Relaxed structures from a DFT study of interstitial H in amorphous In-Mg-Zn oxide (In:Mg:Zn = 3:1:2)

They can include metastable forms and reference structures, such as a clean host or a free molecule. Learned potentials proposed many of the starting structures, and made any amorphous part.

A periodic cell (HIn36Mg12O90Zn24, charge -1), relaxed in HSE06:
163
Lattice="12.7688 0 0 0 12.7688 0 0 0 12.7688" pbc="T T T"
O 8.011 5.221 0.018
In 8.79 8.991 0.004
O 0.086 6.706 0.132
O 5.406 7.17 0.052
O 4.538 2.058 0.201
In 12.36 10.354 0.216
O 8.104 2.544 0.395
In 3.887 5.638 0.389
O 3.572 9.32 0.44
Mg 3.677 11.232 0.408
In 1.881 8.048 0.535
O 2.142 4.329 0.576
In 6.343 3.62 0.67
O 6.99 9.622 0.901
O 1.02 1.878 1.011
O 5.406 12.004 1.022
O 8.075 12.447 0.952
O 10.686 10.982 1.193
In 11.309 7.403 1.479
Zn 0.97 0.057 1.739
Zn 8.707 5.8 1.745
O 9.164 7.701 1.73
In 5.182 8.396 1.702
O 0.472 9.118 1.698
Zn 10.869 3.241 1.815
O 5.084 4.757 1.809
O 10.705 5.303 1.87
O 2.813 12.19 1.898
In 4.451 0.928 2.022
O 3.201 7.113 2.008
In 7.987 1.345 2.227
In 6.886 11.085 2.365
O 6.088 2.218 2.531
In 1.495 3.346 2.48
O 9.735 2.188 3.005
O 7.939 4.678 3.051
O 1.084 5.311 3.063
Zn 10.647 11.112 3.078
O 12.261 3.156 3.191
O 5.127 9.947 3.231
O 12.159 12.634 3.181
O 3.259 2.537 3.254
O 8.729 10.322 3.328
Zn 4.843 3.722 3.417
Zn 8.417 8.395 3.412
Mg 3.549 11.167 3.437
O 11.757 7.449 3.479
O 6.546 7.607 3.475
In 11.906 5.324 3.643
Zn 0.387 9.148 3.674
O 7.301 12.628 3.693
In 2.431 6.592 3.914
O 4.45 0.041 4.044
H 1.589 0.778 4.087
Zn 6.82 5.791 4.161
In 11.665 1.51 4.429
O 1.91 10.483 4.363
In 8.958 3.599 4.504
Zn 0.88 12.117 4.527
O 11.582 10.127 4.581
Mg 3.239 1.32 4.898
O 5.306 4.847 4.94
O 3.741 7.852 4.991
Zn 10.903 8.335 5.004
In 5.644 8.713 5.043
Zn 8.164 11.249 4.95
In 6.077 0.765 5.116
O 1.096 7.844 5.126
O 10.618 4.922 5.176
O 7.53 2.255 5.263
O 9.008 8.016 5.265
O 9.564 12.386 5.532
O 2.527 5.225 5.551
O 10.211 2.28 5.836
O 0.252 2.628 5.789
O 7.903 5.027 5.847
O 6.9 10.116 5.916
In 2.396 9.255 5.999
O 4.76 2.194 6.053
O 12.529 12.678 6.072
In 11.098 11.303 6.309
In 4.177 6.05 6.439
In 6.378 3.613 6.452
In 9.441 6.3 6.484
O 2.721 0.374 6.568
Mg 1.549 3.934 6.56
O 11.343 7.421 6.709
In 11.416 3.675 6.775
In 8.769 1.075 6.868
O 5.572 7.577 6.894
O 6.869 0.024 6.957
Mg 0.955 1.141 6.954
In 0.659 7.051 7.111
Zn 8.282 9.162 7.091
O 3.922 10.069 7.103
O 0.2 5.053 7.432
Mg 6.066 11.049 7.528
O 0.656 9.226 7.63
O 10.075 10.194 7.649
Zn 3.778 1.761 7.714
O 5.434 4.927 7.833
Zn 3.116 11.779 7.843
O 1.992 2.543 7.875
O 2.731 7.021 7.906
O 8.34 7.395 7.949
O 7.574 2.528 8.004
O 10.043 4.967 8.096
Zn 11.324 8.77 8.096
Mg 6.556 6.565 8.321
Zn 4.274 8.357 8.367
O 9.667 0.179 8.666
O 11.83 2.929 8.704
O 7.448 10.193 8.672
O 4.879 12.152 8.749
Zn 6.43 0.909 8.766
Zn 8.494 3.923 8.979
O 1.665 11.752 9.207
O 4.952 2.15 9.292
In 11.816 5.03 9.326
Mg 9.094 11.064 9.314
O 0.255 6.978 9.421
In 1.367 9.754 9.528
O 3.025 4.43 9.619
In 5.033 4.203 9.742
In 10.837 1.448 9.836
In 1.345 2.888 9.784
O 7.503 5.42 9.767
In 9.13 6.898 9.819
O 5.522 7.527 9.757
O 10.588 8.413 9.793
In 2.139 6.193 9.915
O 3.312 9.225 9.889
Zn 6.828 9.029 10.079
Zn 4.255 10.944 10.146
O 9.289 2.894 10.45
O 0.043 1.311 10.564
O 0.571 4.593 10.683
O 6.728 0.531 10.889
O 10.579 5.768 10.917
O 2.59 1.761 10.98
Mg 1.564 12.75 10.959
In 4.595 1.059 11.103
In 11.962 7.64 11.151
O 7.954 7.852 11.249
O 5.653 10.114 11.192
O 0.596 9.28 11.419
O 8.755 10.815 11.434
Zn 4.416 8.357 11.46
O 3.462 12.11 11.49
Zn 8.359 1.46 11.558
Mg 6.718 6.249 11.584
O 5.387 4.619 11.719
O 2.822 6.901 11.74
O 10.298 0.767 11.808
In 9.629 4.166 12.065
In 6.803 11.505 12.175
Mg 12.213 1.384 12.449
Zn 0.292 4.747 12.614
O 10.881 8.672 12.633
O 0.405 12.222 12.645
Zn 2.605 2.554 12.717
Mg 9.683 11.999 12.74
O 11.478 3.357 12.756

A periodic cell (HIn36Mg12O90Zn24, charge +1), relaxed in r2SCAN:
163
Lattice="12.7688 0 0 0 12.7688 0 0 0 12.7688" pbc="T T T"
O 11.483 3.371 0.006
O 7.938 5.225 0.021
Mg 9.715 11.992 0.034
O 0.068 6.745 0.105
O 4.55 2.145 0.285
In 3.868 5.667 0.321
In 1.855 8.159 0.312
O 3.591 9.373 0.29
In 12.417 10.449 0.301
O 8.119 2.551 0.409
Mg 3.679 11.283 0.358
In 6.345 3.653 0.696
O 2.088 4.426 0.667
O 6.941 9.628 0.826
O 5.418 12.053 0.944
O 1.039 1.944 0.981
O 8.089 12.426 0.978
O 10.921 11.374 1.386
In 11.312 7.427 1.469
In 5.186 8.426 1.6
Zn 1.12 0.122 1.727
Zn 8.72 5.774 1.74
O 9.155 7.682 1.679
O 0.511 9.121 1.704
Zn 10.892 3.251 1.846
O 5.039 4.8 1.802
O 3.156 7.213 1.807
O 10.748 5.324 1.902
O 2.905 12.188 1.927
In 4.487 0.931 2.071
In 8.014 1.347 2.26
In 6.827 11.098 2.317
In 1.501 3.341 2.511
O 6.102 2.252 2.562
O 9.79 2.174 3.023
O 7.953 4.635 3.025
Zn 10.387 10.795 3.049
O 12.284 3.239 3.25
O 5.1 9.927 3.193
O 3.226 2.486 3.326
O 8.576 10.203 3.302
Zn 4.819 3.71 3.375
O 6.49 7.539 3.42
Zn 8.349 8.262 3.384
O 0.263 0.272 3.455
O 1.299 5.201 3.547
O 11.829 7.464 3.464
Mg 3.554 11.162 3.494
In 2.339 6.947 3.635
In 11.968 5.353 3.693
Zn 0.378 9.257 3.665
O 7.265 12.607 3.686
O 4.435 0.061 4.106
Zn 6.799 5.729 4.124
O 1.948 10.356 4.393
In 8.998 3.584 4.518
O 11.512 10.128 4.512
In 11.823 1.555 4.552
O 5.29 4.774 4.923
O 3.743 7.722 4.928
Zn 8.105 11.225 4.931
Zn 1.034 12.004 4.876
Mg 3.275 1.403 5.017
H 2.134 4.801 4.96
Zn 10.888 8.299 4.974
In 5.642 8.701 4.991
O 1.062 7.804 5.124
In 6.093 0.718 5.183
O 10.656 4.937 5.222
O 8.997 7.973 5.203
O 7.535 2.229 5.259
O 9.512 12.373 5.439
O 2.607 4.797 5.82
O 7.887 5.005 5.826
O 10.274 2.303 5.868
O 6.855 10.132 5.903
O 0.393 2.597 5.994
O 2.35 0.07 6.132
In 2.409 9.12 6.079
O 12.37 12.687 6.13
O 4.733 2.051 6.257
In 10.994 11.264 6.292
In 4.184 6.041 6.352
In 6.369 3.573 6.466
In 9.415 6.286 6.478
O 11.302 7.434 6.703
In 8.82 1.068 6.839
In 11.502 3.705 6.814
O 5.57 7.589 6.846
O 3.974 10.081 7.018
O 6.916 0.039 7.052
Mg 0.877 0.973 7.113
Mg 1.747 3.76 7.149
In 0.576 7.037 7.122
Zn 8.207 9.181 7.089
Mg 5.996 11.1 7.506
O 0.26 5.032 7.566
O 0.587 9.25 7.601
O 9.977 10.152 7.632
Zn 2.966 11.732 7.626
O 2.704 7.144 7.722
O 5.424 4.944 7.792
O 8.316 7.418 7.917
Zn 3.974 1.459 7.999
O 7.653 2.556 7.985
O 2.127 2.056 8.094
O 10.062 5.003 8.149
Zn 11.279 8.784 8.1
Mg 6.549 6.554 8.28
Zn 4.298 8.382 8.322
O 4.649 12.327 8.548
O 9.668 0.159 8.663
O 7.379 10.234 8.66
Zn 6.647 1.025 8.85
O 11.9 2.931 8.778
Zn 8.5 3.939 9.003
O 2.848 4.439 9.063
O 1.618 11.801 9.105
Mg 9.068 11.046 9.322
O 5.117 2.202 9.435
In 11.806 5.04 9.421
O 0.212 7.043 9.431
In 1.33 9.786 9.497
In 4.855 4.247 9.667
O 7.503 5.433 9.746
O 5.481 7.511 9.708
In 1.258 2.809 9.847
In 2.087 6.18 9.818
In 9.131 6.877 9.779
O 10.533 8.475 9.811
O 3.307 9.298 9.794
In 10.829 1.423 9.857
Zn 6.791 9.018 10.017
Zn 4.212 11.057 10.021
O 9.3 2.891 10.46
O 0.036 1.246 10.614
O 0.65 4.614 10.722
Mg 1.617 0.012 10.933
O 6.79 0.522 10.863
O 2.647 1.87 11.038
O 10.569 5.813 10.994
O 5.621 10.19 11.049
In 4.665 1.137 11.213
In 11.908 7.729 11.173
O 7.906 7.843 11.183
Zn 4.413 8.409 11.362
O 3.494 12.178 11.431
Mg 6.672 6.232 11.511
O 0.632 9.31 11.45
O 8.791 10.804 11.465
Zn 8.395 1.441 11.599
O 5.255 4.642 11.644
O 2.827 6.897 11.6
O 10.312 0.757 11.84
In 9.596 4.153 12.104
In 6.82 11.486 12.128
Mg 12.223 1.366 12.501
Zn 0.246 4.766 12.637
O 5.388 7.188 12.734
In 8.736 8.942 12.708
O 10.886 8.86 12.709
O 0.546 12.25 12.658
Zn 2.619 2.662 12.76

A periodic cell (HIn36Mg12O90Zn24, charge +1), relaxed in HSE06:
163
Lattice="12.7688 0 0 0 12.7688 0 0 0 12.7688" pbc="T T T"
O 11.457 3.374 0.003
O 7.952 5.213 0.01
Mg 9.708 11.996 0.032
O 0.058 6.752 0.1
O 4.545 2.128 0.276
In 3.866 5.679 0.328
In 1.855 8.165 0.315
O 3.591 9.372 0.299
In 12.41 10.443 0.291
O 8.074 2.548 0.397
Mg 3.692 11.282 0.363
In 6.316 3.638 0.658
O 2.087 4.426 0.673
O 6.952 9.632 0.837
O 1.027 1.954 0.986
O 5.426 12.05 0.953
O 8.087 12.432 0.979
O 10.906 11.344 1.367
In 11.302 7.413 1.461
In 5.185 8.445 1.592
Zn 1.124 0.132 1.727
Zn 8.722 5.767 1.73
O 9.159 7.683 1.674
O 0.535 9.15 1.685
O 5.035 4.778 1.773
O 3.136 7.214 1.812
Zn 10.887 3.257 1.851
O 10.763 5.33 1.909
O 2.914 12.198 1.925
In 4.491 0.928 2.071
In 8 1.356 2.245
In 6.83 11.103 2.316
In 1.504 3.349 2.512
O 6.095 2.245 2.552
O 9.754 2.192 3.006
Zn 10.372 10.787 3.039
O 7.979 4.669 3.059
O 12.289 3.242 3.247
O 5.1 9.923 3.192
O 3.222 2.494 3.321
O 8.563 10.209 3.308
Zn 4.833 3.715 3.369
O 6.491 7.549 3.441
O 11.862 7.458 3.436
Zn 8.348 8.265 3.384
O 0.262 0.284 3.465
Mg 3.563 11.169 3.489
O 1.301 5.195 3.571
In 2.334 6.936 3.639
Zn 0.385 9.279 3.645
In 11.971 5.352 3.692
O 7.255 12.612 3.679
O 4.443 0.069 4.105
Zn 6.818 5.741 4.157
O 1.956 10.364 4.395
In 9.001 3.585 4.521
O 11.508 10.127 4.504
In 11.855 1.575 4.564
O 5.304 4.773 4.929
O 3.739 7.704 4.924
Zn 8.081 11.228 4.931
Zn 1.047 12.018 4.882
Mg 3.293 1.415 5.011
H 2.139 4.792 4.986
Zn 10.924 8.276 4.965
In 5.634 8.691 4.996
O 1.068 7.802 5.126
In 6.098 0.734 5.175
O 10.669 4.93 5.217
O 9.035 7.946 5.184
O 7.538 2.238 5.265
O 9.489 12.363 5.466
O 2.636 4.754 5.827
O 7.906 4.996 5.85
O 10.284 2.296 5.857
O 6.849 10.112 5.913
O 0.38 2.605 6.003
O 2.359 0.094 6.134
In 2.411 9.104 6.058
O 12.377 12.677 6.143
O 4.747 2.055 6.252
In 10.989 11.27 6.268
In 4.184 6.026 6.358
In 6.377 3.58 6.468
In 9.429 6.286 6.477
O 11.318 7.431 6.708
In 8.816 1.076 6.835
In 11.492 3.706 6.818
O 5.56 7.569 6.836
O 6.912 0.047 7.036
O 3.939 10.061 7.019
Mg 0.88 0.988 7.1
In 0.582 7.041 7.141
Zn 8.214 9.186 7.113
Mg 1.732 3.766 7.158
Mg 6.012 11.112 7.507
O 0.255 5.037 7.558
O 0.595 9.23 7.634
O 9.999 10.173 7.633
Zn 2.959 11.725 7.622
O 2.7 7.12 7.723
O 5.428 4.937 7.804
O 8.328 7.413 7.914
Zn 3.968 1.463 7.985
O 7.649 2.558 7.982
O 2.115 2.066 8.098
O 10.079 4.987 8.127
Zn 11.286 8.793 8.098
Mg 6.552 6.557 8.283
Zn 4.281 8.367 8.322
O 4.645 12.317 8.534
O 9.655 0.185 8.667
O 7.388 10.25 8.665
Zn 6.641 1.036 8.85
O 11.894 2.931 8.78
Zn 8.51 3.947 8.992
O 2.85 4.441 9.088
O 1.631 11.785 9.124
Mg 9.066 11.077 9.308
O 5.098 2.197 9.442
In 11.808 5.037 9.41
O 0.216 7.01 9.449
In 1.344 9.785 9.508
In 4.845 4.237 9.664
O 7.524 5.447 9.746
O 5.494 7.532 9.701
In 1.244 2.788 9.848
In 2.073 6.155 9.845
In 9.127 6.891 9.785
O 10.547 8.45 9.806
O 3.309 9.299 9.803
In 10.822 1.428 9.859
Zn 6.796 9.036 10.03
Zn 4.21 11.061 10.027
O 9.297 2.889 10.456
O 0.022 1.235 10.608
O 0.639 4.587 10.715
Mg 1.609 0.005 10.942
O 6.771 0.521 10.87
O 2.63 1.864 11.041
O 10.566 5.802 10.967
O 5.626 10.207 11.06
In 4.647 1.133 11.209
In 11.911 7.726 11.171
O 7.914 7.851 11.192
Zn 4.415 8.412 11.36
O 0.622 9.309 11.441
O 3.492 12.18 11.441
Mg 6.679 6.235 11.515
O 8.784 10.808 11.471
Zn 8.387 1.444 11.597
O 5.251 4.65 11.63
O 2.816 6.891 11.611
O 10.303 0.754 11.832
In 9.595 4.157 12.075
In 6.822 11.495 12.133
Mg 12.217 1.365 12.493
Zn 0.242 4.768 12.628
O 5.383 7.191 12.745
O 10.886 8.844 12.707
In 8.74 8.948 12.712
O 0.529 12.247 12.665
Zn 2.611 2.656 12.764

A periodic cell (HIn36Mg12O90Zn24, charge +1), relaxed in r2SCAN:
163
Lattice="12.7688 0 0 0 12.7688 0 0 0 12.7688" pbc="T T T"
O 7.971 5.253 0.02
O 5.398 7.202 0.009
Mg 9.729 12.016 0.021
O 0.064 6.747 0.065
In 12.437 10.439 0.221
O 4.53 2.117 0.302
O 8.112 2.553 0.45
In 3.893 5.66 0.365
O 3.567 9.356 0.389
Mg 3.665 11.271 0.379
O 2.14 4.374 0.543
In 1.881 8.064 0.478
In 6.383 3.696 0.769
O 6.955 9.64 0.824
O 1.045 1.919 1.004
O 5.404 12.028 1.015
O 8.096 12.424 0.979
O 10.956 11.365 1.34
In 11.321 7.453 1.429
Zn 1.059 0.105 1.728
Zn 8.696 5.828 1.747
O 9.16 7.72 1.674
In 5.16 8.381 1.683
O 0.463 9.104 1.669
Zn 10.863 3.305 1.775
O 10.678 5.346 1.846
O 5.025 4.772 1.879
O 3.215 7.142 1.964
O 2.842 12.173 1.968
In 4.447 0.919 2.078
In 7.988 1.332 2.261
In 6.876 11.073 2.34
In 1.502 3.412 2.447
O 6.068 2.205 2.625
O 1.064 5.398 2.945
O 9.797 2.183 2.998
O 7.888 4.615 2.96
Zn 10.5 10.814 3.033
O 12.265 3.26 3.162
O 5.185 9.914 3.225
O 8.68 10.229 3.315
O 3.153 2.463 3.355
Zn 4.769 3.662 3.437
O 6.535 7.537 3.442
O 11.739 7.515 3.45
Zn 8.387 8.291 3.389
Mg 3.625 11.093 3.449
O 12.761 0.127 3.498
In 11.907 5.395 3.626
Zn 0.469 9.056 3.632
O 7.309 12.59 3.715
In 2.482 6.528 3.873
O 4.405 0.014 4.134
Zn 6.742 5.711 4.091
In 11.616 1.645 4.336
O 2.005 10.299 4.31
In 8.937 3.62 4.484
O 11.647 10.142 4.512
Zn 1.121 11.944 4.632
Zn 8.199 11.243 4.946
Mg 3.235 1.334 5.029
O 5.293 4.74 4.956
O 3.802 7.75 4.952
Zn 10.898 8.325 4.99
In 5.69 8.686 5.038
O 1.103 7.755 5.095
In 6.086 0.719 5.157
O 7.527 2.229 5.25
O 10.626 4.938 5.162
O 9.008 8.013 5.223
O 9.674 12.389 5.407
O 2.544 5.115 5.504
O 10.214 2.319 5.816
O 0.258 2.491 5.829
O 7.883 5.024 5.794
O 6.907 10.152 5.9
In 2.46 9.096 6.015
O 2.1 0.023 6.064
O 4.71 2.026 6.224
In 11.107 11.18 6.232
In 4.166 6.014 6.433
In 6.379 3.571 6.471
In 9.413 6.301 6.46
Mg 1.65 3.807 6.601
O 11.317 7.425 6.695
In 8.837 1.058 6.824
In 11.444 3.697 6.767
O 5.561 7.599 6.908
O 6.957 0.034 7.027
O 3.965 10.126 6.995
Mg 0.795 1.059 7.128
In 0.613 7.021 7.079
Zn 8.235 9.194 7.102
O 12.061 12.634 7.319
O 0.279 4.989 7.428
Mg 6.007 11.107 7.495
O 0.593 9.272 7.562
O 9.984 10.164 7.599
Zn 2.959 11.771 7.568
O 2.153 2.263 7.848
O 5.464 4.933 7.81
O 2.709 7.134 7.792
H 11.263 0.036 7.893
O 8.319 7.414 7.917
Zn 3.975 1.567 8.014
O 7.676 2.548 7.977
O 10.062 4.987 8.1
Zn 11.301 8.79 8.081
Mg 6.553 6.57 8.305
Zn 4.301 8.385 8.353
O 4.646 12.385 8.505
O 9.755 0.197 8.664
O 11.905 2.933 8.696
O 7.382 10.247 8.674
Zn 6.643 1.019 8.837
Zn 8.509 3.949 8.994
O 1.761 11.817 9.144
O 3.001 4.483 9.311
In 11.832 5.05 9.341
Mg 9.095 11.034 9.326
O 5.16 2.23 9.436
O 0.214 7.012 9.368
In 1.347 9.815 9.455
In 1.394 2.913 9.716
In 5.01 4.292 9.748
O 7.494 5.427 9.76
In 9.13 6.915 9.779
O 5.485 7.497 9.759
O 10.54 8.504 9.786
O 3.319 9.307 9.8
In 10.872 1.514 9.897
In 2.123 6.227 9.858
Zn 6.758 9.043 10.033
Zn 4.168 11.105 10.002
O 9.302 2.925 10.473
O 0.107 1.358 10.581
O 0.638 4.629 10.657
Mg 1.646 0.057 10.917
O 6.813 0.529 10.873
O 2.69 1.864 10.94
O 10.583 5.832 10.925
In 11.94 7.742 11.125
O 5.585 10.223 11.054
In 4.702 1.15 11.215
O 7.91 7.87 11.181
Zn 4.388 8.437 11.419
O 0.616 9.336 11.377
O 8.794 10.834 11.457
O 3.52 12.201 11.472
Zn 8.403 1.479 11.617
Mg 6.686 6.272 11.55
O 5.343 4.64 11.746
O 2.831 6.931 11.671
O 10.338 0.795 11.846
In 9.632 4.23 12.079
In 6.807 11.486 12.15
Mg 12.264 1.409 12.468
Zn 0.295 4.786 12.582
O 0.545 12.273 12.63
Zn 2.613 2.604 12.693
O 11.509 3.405 12.729
O 10.887 8.857 12.659
In 8.748 8.973 12.703

A periodic cell (HIn36Mg12O90Zn24, charge +1), relaxed in HSE06:
163
Lattice="12.7688 0 0 0 12.7688 0 0 0 12.7688" pbc="T T T"
O 7.987 5.227 0.002
O 5.396 7.201 0.021
Mg 9.729 12.015 0.021
O 0.059 6.755 0.067
In 12.433 10.43 0.214
O 4.537 2.103 0.289
In 3.896 5.667 0.374
O 3.569 9.35 0.404
Mg 3.683 11.264 0.381
O 8.065 2.534 0.452
In 1.891 8.055 0.501
O 2.144 4.38 0.55
In 6.348 3.663 0.713
O 6.964 9.645 0.828
O 1.041 1.931 0.997
O 5.413 12.03 1.014
O 8.1 12.425 0.984
O 10.941 11.325 1.326
In 11.305 7.441 1.42
Zn 1.066 0.115 1.714
Zn 8.696 5.81 1.728
O 9.155 7.715 1.669
In 5.157 8.388 1.683
O 0.492 9.126 1.652
Zn 10.845 3.312 1.772
O 5.036 4.745 1.843
O 10.69 5.356 1.846
O 3.213 7.133 1.98
O 2.856 12.186 1.96
In 4.456 0.915 2.075
In 7.98 1.334 2.258
In 6.873 11.074 2.333
In 1.505 3.412 2.444
O 6.063 2.19 2.627
O 9.781 2.187 2.997
O 7.926 4.646 3.005
O 1.079 5.374 3
Zn 10.472 10.796 3.025
O 12.264 3.267 3.139
O 5.181 9.912 3.219
O 3.154 2.475 3.348
O 8.653 10.228 3.321
Zn 4.795 3.665 3.427
O 11.766 7.516 3.423
Zn 8.381 8.285 3.391
Mg 3.632 11.104 3.441
O 12.764 0.155 3.507
O 6.526 7.544 3.465
In 11.907 5.395 3.615
Zn 0.465 9.078 3.619
O 7.287 12.591 3.705
In 2.477 6.532 3.898
O 4.41 0.024 4.131
Zn 6.768 5.72 4.128
In 11.63 1.677 4.324
O 2.002 10.321 4.305
In 8.945 3.619 4.498
O 11.625 10.146 4.518
Zn 1.138 11.977 4.634
Zn 8.154 11.24 4.944
Mg 3.254 1.353 5.018
O 5.305 4.741 4.964
O 3.791 7.762 4.962
Zn 10.929 8.301 4.988
In 5.678 8.679 5.043
In 6.088 0.736 5.149
O 1.105 7.767 5.108
O 10.642 4.931 5.154
O 9.04 7.983 5.208
O 7.528 2.237 5.257
O 9.619 12.38 5.433
O 2.562 5.128 5.527
O 10.225 2.31 5.809
O 0.257 2.517 5.817
O 7.902 5.012 5.826
O 6.891 10.129 5.918
In 2.451 9.111 5.994
O 2.119 0.053 6.062
O 4.721 2.035 6.219
In 11.06 11.19 6.218
In 4.174 6.01 6.447
In 6.386 3.578 6.473
In 9.428 6.3 6.463
Mg 1.642 3.824 6.601
O 11.338 7.417 6.702
In 8.829 1.067 6.822
In 11.445 3.697 6.765
O 5.555 7.579 6.903
O 6.949 0.043 7.013
O 3.924 10.108 7.011
Mg 0.797 1.085 7.097
In 0.632 7.025 7.1
Zn 8.232 9.193 7.128
O 12.076 12.632 7.253
O 0.273 4.997 7.421
Mg 6.018 11.12 7.503
O 0.611 9.246 7.595
O 9.997 10.162 7.607
Zn 2.947 11.771 7.574
H 11.308 0.054 7.848
O 2.141 2.279 7.849
O 5.465 4.923 7.826
O 2.712 7.092 7.831
O 8.328 7.407 7.916
Zn 3.971 1.578 8
O 7.671 2.547 7.977
O 10.08 4.973 8.08
Zn 11.314 8.788 8.082
Mg 6.556 6.571 8.313
Zn 4.279 8.37 8.359
O 4.64 12.38 8.498
O 9.773 0.207 8.647
O 11.899 2.929 8.689
O 7.391 10.263 8.682
Zn 6.634 1.026 8.838
Zn 8.522 3.956 8.981
O 1.757 11.807 9.157
In 11.839 5.049 9.326
Mg 9.099 11.056 9.317
O 5.143 2.223 9.445
O 2.995 4.469 9.359
O 0.22 6.985 9.388
In 1.359 9.816 9.467
In 1.386 2.895 9.719
In 4.994 4.277 9.747
O 7.52 5.44 9.759
In 9.127 6.928 9.786
O 5.497 7.518 9.756
O 10.553 8.48 9.784
O 3.319 9.309 9.818
In 10.87 1.512 9.891
In 2.116 6.207 9.88
Zn 6.762 9.058 10.049
Zn 4.167 11.105 10.01
O 9.301 2.918 10.467
O 0.095 1.352 10.573
O 0.624 4.603 10.649
Mg 1.634 0.05 10.924
O 6.797 0.528 10.881
O 2.676 1.853 10.945
O 10.585 5.825 10.896
In 11.945 7.741 11.124
O 5.591 10.24 11.068
In 4.684 1.135 11.21
O 7.919 7.875 11.191
Zn 4.388 8.437 11.422
O 0.584 9.351 11.356
O 8.793 10.835 11.461
O 3.512 12.198 11.48
Zn 8.402 1.479 11.621
Mg 6.695 6.273 11.554
O 5.343 4.649 11.729
O 2.82 6.925 11.687
O 10.333 0.788 11.835
In 9.642 4.242 12.034
In 6.816 11.492 12.154
Mg 12.26 1.411 12.456
Zn 0.295 4.79 12.571
O 0.523 12.269 12.634
Zn 2.614 2.607 12.693
O 11.482 3.408 12.723
O 10.883 8.837 12.659
In 8.751 8.976 12.708

A periodic cell (HIn36Mg12O90Zn24, charge +1), relaxed in r2SCAN:
163
Lattice="12.7688 0 0 0 12.7688 0 0 0 12.7688" pbc="T T T"
O 11.464 3.355 0.001
O 7.958 5.226 0.025
O 5.421 7.222 0.029
Mg 9.723 11.972 0.015
O 0.052 6.717 0.115
O 4.657 2.089 0.214
In 12.409 10.417 0.252
O 8.16 2.539 0.401
In 3.917 5.727 0.409
O 3.561 9.341 0.396
Mg 3.696 11.246 0.353
In 1.858 8.075 0.503
O 2.123 4.342 0.6
In 6.396 3.663 0.722
O 6.948 9.627 0.831
O 5.426 12.028 0.949
O 8.102 12.422 0.96
O 0.735 1.885 1.167
O 10.929 11.346 1.364
In 11.317 7.451 1.483
Zn 8.697 5.802 1.748
O 9.147 7.695 1.697
In 5.16 8.411 1.7
O 0.447 9.105 1.717
Zn 1.075 12.729 1.733
H 0.034 2.019 1.835
Zn 10.82 3.314 1.835
O 5.024 4.735 1.841
O 10.687 5.333 1.884
O 2.899 12.192 1.898
In 4.505 0.913 2.028
O 3.213 7.156 1.992
In 8.028 1.325 2.248
In 6.856 11.079 2.325
In 1.598 3.501 2.533
O 6.11 2.225 2.56
O 9.8 2.168 3.023
O 7.916 4.62 3.002
O 1.051 5.454 2.953
Zn 10.473 10.806 3.073
O 12.316 3.205 3.171
O 5.135 9.95 3.226
O 3.218 2.48 3.3
O 8.635 10.217 3.304
O 0.146 0.172 3.423
Zn 4.862 3.671 3.429
Zn 8.38 8.283 3.413
O 11.708 7.51 3.504
O 6.515 7.55 3.459
Mg 3.552 11.149 3.471
In 11.906 5.385 3.656
Zn 0.39 9.149 3.698
O 7.288 12.599 3.68
In 2.439 6.611 3.905
O 4.441 0.051 4.068
Zn 6.799 5.737 4.138
O 1.93 10.393 4.37
In 11.751 1.536 4.486
In 8.975 3.59 4.504
O 11.547 10.166 4.578
O 5.312 4.766 4.948
Zn 8.13 11.212 4.932
Zn 0.97 11.995 4.893
Mg 3.281 1.359 4.977
O 3.762 7.815 4.988
Zn 10.874 8.365 5.047
In 5.658 8.705 5.037
O 1.076 7.806 5.138
In 6.097 0.71 5.156
O 7.53 2.229 5.247
O 10.638 4.938 5.192
O 8.975 8.018 5.267
O 9.523 12.383 5.432
O 2.541 5.152 5.493
O 10.254 2.313 5.841
O 0.36 2.629 5.828
O 7.904 5.015 5.816
O 6.865 10.147 5.918
In 2.418 9.179 6.035
O 2.321 0.099 6.126
O 4.731 2.062 6.197
O 12.353 12.752 6.154
In 4.172 6.033 6.417
In 10.994 11.312 6.354
In 6.383 3.577 6.464
In 9.423 6.298 6.485
Mg 1.692 3.864 6.653
O 11.318 7.415 6.724
In 8.813 1.07 6.821
In 11.487 3.712 6.771
O 5.563 7.595 6.905
O 6.904 0.036 7.033
Mg 0.875 1.1 7.055
In 0.626 7.035 7.124
Zn 8.214 9.168 7.101
O 3.95 10.117 7.07
O 0.3 5.009 7.495
Mg 5.984 11.099 7.514
O 0.609 9.243 7.62
Zn 2.964 11.795 7.635
O 9.987 10.14 7.651
O 5.438 4.927 7.797
O 2.165 2.304 7.898
O 2.723 7.063 7.855
O 8.309 7.395 7.948
Zn 3.982 1.591 7.965
O 7.658 2.55 7.973
O 10.064 4.995 8.139
Zn 11.307 8.775 8.11
Mg 6.541 6.557 8.304
Zn 4.278 8.359 8.361
O 9.693 0.137 8.615
O 4.648 12.382 8.585
O 11.912 2.903 8.682
O 7.365 10.221 8.673
Zn 6.636 1.005 8.822
Zn 8.521 3.927 8.992
O 1.638 11.815 9.12
Mg 9.063 11.032 9.327
O 5.148 2.22 9.43
In 11.834 5.022 9.377
O 0.231 6.987 9.434
O 3.029 4.429 9.485
In 1.338 9.8 9.51
In 5.074 4.288 9.749
In 10.86 1.421 9.785
In 1.379 2.875 9.755
O 7.446 5.374 9.767
In 9.136 6.861 9.791
O 5.475 7.475 9.766
O 10.551 8.444 9.81
O 3.304 9.275 9.834
In 2.137 6.195 9.896
Zn 6.768 9.002 10.03
Zn 4.202 11.032 10.003
O 9.321 2.871 10.437
O 0.081 1.306 10.548
O 0.617 4.577 10.711
O 6.819 0.483 10.836
Mg 1.615 0.02 10.929
O 2.652 1.828 11.04
O 10.568 5.779 10.961
In 4.69 1.046 11.136
O 5.597 10.177 11.07
In 11.934 7.702 11.167
O 7.914 7.831 11.184
Zn 4.387 8.42 11.435
O 0.617 9.306 11.436
O 3.481 12.136 11.432
O 8.792 10.784 11.457
Zn 8.411 1.427 11.574
Mg 6.679 6.261 11.564
O 2.819 6.916 11.722
O 10.323 0.709 11.765
O 5.308 4.641 11.766
In 9.597 4.151 12.077
In 6.829 11.46 12.133
Mg 12.169 1.336 12.396
Zn 2.956 2.917 12.527
Zn 0.216 4.751 12.616
O 0.523 12.254 12.628
O 10.877 8.83 12.688
In 8.736 8.931 12.719
